With HSE06 ΔSCF on r²SCAN geometries, we obtain for the point defect Ca_{Sn} in tetragonal rutile SnO₂ (charge -2, atom: Sn with 6 O at 1.99 to 2.09 Å, 3.2 Å from the defect) (remark: such values missed their lab check, which had only other elements) a Sn 3d core-level shift relative to the perfect crystal of -1.04 eV.